DFT results

| Crystal | Space group | System | Theory | Result |
|---|---|---|---|---|
| simple cubic BaBiO3 | - | - | TM | density of states within about 0.2 eV of the Fermi level 0.162 states/eV per atom |
| NbSe4Sn | C2/m, no. 12 | - | r2SCAN+rVV10 | density of states within about 0.2 eV of the Fermi level 0.445 states/eV per atom |
| SSc2Te | P4/mmm, no. 123 | - | HSE12 | density of states within about 0.2 eV of the Fermi level 0.427 states/eV per atom; mean Fermi velocity 8.584 10⁵ m/s |
| In2IrMg4Pt | P-6m2, no. 187 | - | optB88-vdW | density of states within about 0.2 eV of the Fermi level 0.515 states/eV per atom |
| Ag6Au | R-3m, no. 166 | at 10 GPa | OFR2 | density of states within about 0.2 eV of the Fermi level 0.266 states/eV per atom |
| Co3NbRuTa | R3m, no. 160 | (11-20) plane strained biaxially by +2.4%, remaining dimensions unchanged | DFT (r2SCAN) | density of states within about 0.2 eV of the Fermi level 0.951 states/eV per atom; spin polarisation near the Fermi level -4.41 %; largest spin moment on one atom 1.608 μB |
| NiCuAl4 | P3m1 | -1% biaxial strain in the (10-10) plane | DFT (PBEsol) | density of states within about 0.2 eV of the Fermi level 0.340 states/eV per atom; mean in-plane stress, positive in tension -2.042 GPa |
| Ag2Ba2GaPbZn4 | C2, no. 5 | -0.8% strain applied along the [010] axis | DFT (PBEsol) | density of states within about 0.2 eV of the Fermi level 0.466 states/eV per atom; energy relative to the unstrained cell 0.178 meV/atom; uniaxial stress, positive in tension -0.354 GPa |
| Ag4Ru5 | I4/mmm, no. 139 | - | DFT (r2SCAN) | density of states within about 0.2 eV of the Fermi level 0.845 states/eV per atom |
| AgAl2Cu2Ir3 | Pmmm, no. 47 | - | r2SCAN+rVV10 | density of states within about 0.2 eV of the Fermi level 0.411 states/eV per atom |
| C3Nb4P | R-3m, no. 166 | - | DFT (r2SCAN) | density of states within about 0.2 eV of the Fermi level 0.401 states/eV per atom; shear modulus (Hill average) 142.2 GPa; Young's modulus (Hill average) 360.8 GPa; elastic constant C11 464.9 GPa; elastic constant C12 135.7 GPa; elastic constant C13 179.1 GPa |
| Co2Ni2PdPt5 | P2/m, no. 10 | -1% strain applied along the [100] axis | vdW-DF2 | density of states within about 0.2 eV of the Fermi level 1.212 states/eV per atom; spin polarisation near the Fermi level -43.16 %; largest spin moment on one atom 1.806 μB |
| Pt3Se | Cmcm, no. 63 | - | DFT (PBEsol) | density of states within about 0.2 eV of the Fermi level 0.719 states/eV per atom |
| Hf5O2Zn2Zr | Amm2, no. 38 | at 4 GPa | DFT (r2SCAN) | density of states within about 0.2 eV of the Fermi level 0.545 states/eV per atom |
| EuPd5 | F-43m, no. 216 | - | DFT (PBEsol) | density of states within about 0.2 eV of the Fermi level 2.524 states/eV per atom; spin polarisation near the Fermi level 71.00 %; largest spin moment on one atom 6.350 μB |
| La4O3 | I4/mmm, no. 139 | +0.5% (001) biaxial strain | hybrid DFT (HSE06) | density of states within about 0.2 eV of the Fermi level 0.486 states/eV per atom |